When the reaction Al-O + HBr → Al-Br + H-O of one molecule with one Al-O bond in Al₃O₃N (amorphous) (at one 1.84 Å bond picked as typical, with the attacked Al bonded to 4 O and 1 N, and the leaving O to 3 Al at angles of 95° and 122° to the bond) is calculated with transition-state theory on r2SCAN+rVV10 (remark: not checked against measurements; a learned potential made the glass; other bonds change too; the attacked bond doesn't fully break; no tunnelling or back reaction), the log10 of the frequency factor in s⁻¹ at 25 °C, zero-point term included is 13.9, the log10 of the frequency factor in s⁻¹ at 400 °C, zero-point term included is 13.4 and the log10 of the frequency factor in s⁻¹ at 900 °C, zero-point term included is 13.3.
When the B_Si-Mg_Si complex in low quartz (silica) (in its lowest form at each charge) is calculated with DFT-r2SCAN (remark: not checked against measurements), the V_rel (q = -1, EF = VBM) is 17.6 Å³, the relaxation volume ΔV_rel of the -1 charge state, Fermi energy at the conduction band edge is 2.7 Å³, the strain derivative of the defect formation energy, dE_f/dε, for biaxial tension in the (001) plane, q = -1, EF at the VBM is -72 meV/%, the strain sensitivity of the defect formation energy under [100] uniaxial tensile stress, signed minimum over orientations (q = -1, Fermi level at VBM) is -77 meV/% and the upper limit over orientations of the formation energy vs. tensile strain slope, uniaxial stress along [100], charge -1, Fermi energy at the valence band edge is 3 meV/%.
We ran DFT-PBEsol on the band of the C-C stretch of CH bonded to two C (mixed with the bend of CH bonded to two C; the 2nd highest in wavenumber of 3 such; one mode per cell) at the reacting site after the step Si-H* + CoCp2 → Si-C5H5* + CoH(C5H5) on dimerized Si(100) slab (2×1 reconstruction, one terminal H per dimer atom) (1.2 nm² cell) (remark: the product may have lower forms) and found that its harmonic wavenumber is 1446 cm^-1.
We ran DFT-r2SCAN on an In atom (bonded to 5 O at 2.04 to 2.23 Å) in amorphous In2O3 (defect-free, quenched sample 5) (remark: such values missed their lab check, which had only other elements; a learned potential made the glass) and found that its ¹¹⁵In NMR quadrupolar coupling parameter C_Q is 232 MHz and its asymmetry parameter of the nuclear quadrupole interaction is 0.76.